2H-MoSe2 (space group P63/mmc), Sn on Mo's site by r2SCAN+rVV10 (remark: the spin is unsure) => Sn local moment for q = -1 (PAW sphere) 0.01 μ_B